Calculations on Te_{Sb} in wurtzite InSb (25% Te doping) with revTPSS yield a calculated energy of the lowest unoccupied state relative to the highest occupied state of 0.000 eV.
Calculations on ordered Sn₂.₅Ge₀.₅N₄ (Pm, no. 6) with r2SCAN meta-GGA yield a volume of 15.8 Å3/atom.
Calculations on the (010) surface of AgAl3 (R-3m) (7.2 Å film) with r2SCAN meta-GGA yield a calculated energy gap of 0.00 eV.
Calculations on In_{Mg} in SnCu₄Mg (F4̄3m, no. 216) (1 in every 4 substituted) with MS2 yield a DOS within ~0.4 eV of E_F of 0.173 states/eV per atom.
Calculations on TiSi₃O₈ (C222, no. 21) with PET-MAD-S 1.6 (machine-learned potential) yield an energy relative to the composition-weighted average of TiO₂ and SiO₂ in their I41/amd forms of 58.10 meV atom⁻¹.
Calculations on a (0 0 1) slab of PtBaGe (P2₁3, no. 198) (13.7 Å thick layer) with PET-OMAD-S (machine-learned potential) yield a surface energy σ of 0.88 J/m².
With DFT (PBE), we obtain for Ga_{Pb} in TiHfPb₂O₆ (P4mm, no. 99) (1 in every 6 substituted) (remark: doubtful) a maximum local spin moment of 0.155 μ_B.
With DFT-LDA, we obtain for a (1 0 0) slab of ordered Mg₀.₈Zn₀.₂O (C2/m, no. 12) (4.3 Å thick layer) (remark: doubtful: it includes the strain energy of another functional's geometry) a surface energy σ of 3.38 J/m².
With HSE06 hybrid DFT, we obtain for a (112̄0) slab of ordered AlP₀.₆As₀.₄ (R3m, no. 160) (4.0 Å thick layer) a calculated smallest direct gap of 2.954 eV.
With DFT (PBE), we obtain for ordered Al₀.₂₅In₀.₇₅ (I4/mmm, no. 139) a calculated energy gap of 0.00 eV.
With MACE-MPA-0 (machine-learned potential), we obtain for HfTiSi4 (F222) a volume of 15.2 Å3/atom.
Calculations on half-Heusler PtTiGe with HSE06 hybrid DFT yield a calculated largest E_g near the Fermi energy of 1.599 eV and a calculated energy of the lowest unoccupied state relative to the highest occupied state of 1.599 eV.
Calculations on Ge substituting for V in GaVC2 (R3m) (1 in 7) with DFT (PBEsol) (remark: doubtful: it includes the strain energy of another functional's geometry) yield a ΔE_sub of 1.91 eV.
Calculations on the (001) surface of MgC2 (I4/mmm) (11.2 Å film) with DFT (PBEsol) yield a calculated energy gap of 2.01 eV.
With DFT-LDA, we obtain for wurtzite GaSb a volume of 27.6 Å3/atom.
Calculations on a (0 1 0) slab of monoclinic ZrO₂ (P2₁/c, no. 14) (5.2 Å thick layer) with DFT (PBE) yield an E_vac − E_VBM of 3.83 eV.
With PET-MAD-S 1.6+D3(BJ) (machine-learned potential), we obtain for ordered Bi₂S₁.₅Te₁.₅ (C2/m, no. 12) a bulk modulus K of 32 GPa.
Calculations on BiAgPCl (R3m, no. 160) with r2SCAN+D3(BJ) yield a volume of 23.4 Å3/atom.
Calculations on neutral Cuᵢ in Si₃CGe₂ (P3m1, no. 156) (24 atoms/cell) with DFT (PBEsol) yield a maximum change in position of a host atom of 0.739 Å.
With DFT (PBE), we obtain for As substituting for Si (next to 5 Co and 3 Fe) in Fe3Co3Si2 (R3m) (25% As) a cell spin magnetic moment of 22.04 μ_B and a maximum local spin moment of 2.842 μ_B.
Calculations on In₄AuIr (R3̄m, no. 166) with DFT (PBE) yield a formation energy per atom of -0.20 eV atom⁻¹.
With rev-vdW-DF2, we obtain for Sn₂AuLi (P3̄m1, no. 164) a calculated energy gap of 0.00 eV.
With PBE+D3, we obtain for Hg₂Au₂Ca₃Sr₃ (Amm2, no. 38) a DOS within ~0.4 eV of E_F of 0.660 states/eV per atom.
Calculations on Ti₂BaPbO₆ (P4/mmm, no. 123) with DFT (PBEsol) yield a volume of 12.3 Å3/atom.
With HSE06@PBE, we obtain for a (1 0 0) slab of ZnCd₂S₂Se (Imm2, no. 44) (4.1 Å thick layer) a calculated smallest direct gap of 3.162 eV.
With DFT-LDA, we obtain for ordered WTe₁.₅Se₀.₅ (P3m1, no. 156) a calculated energy gap of 0.70 eV.
Calculations on a freestanding sheet of InS (R3m, no. 160) (1-layer-thick film) with PBE+D3(BJ) yield an E_vac − E_VBM of 6.41 eV.
With DFT (PBE), we obtain for AlTaB₄ (Pmmm, no. 47) an a-axis length of 3.034 Å, a b lattice parameter of 3.327 Å and a lattice constant c of 5.273 Å.
With DFT-LDA, we obtain for a sheet of Ge2Sc2Se5 (P-3m1) (1 layer) (remark: doubtful: it includes the strain energy of another functional's geometry) a formation energy per atom of -1.06 eV atom⁻¹.
Calculations on Cu3TaSeS3 (R3m) with r2SCAN meta-GGA (remark: doubtful: it includes the strain energy of another functional's geometry) yield an energy relative to the composition-weighted average of Cu₃TaS₄ and Cu₃TaSe₄ in their P4̄3m forms of -2.507 meV atom⁻¹.
With MACE-MPA-0 (machine-learned potential), we obtain for CuAu-ordered Ga2AsP (P-4m2) a volume of 22.2 Å3/atom.
Calculations on a (1 0 0) slab of MoW₂Si₆ (C2/m, no. 12) (11.8 Å thick layer) with DFT (PBEsol) yield a DOS within ~0.2 eV of E_F of 0.464 states/eV per atom.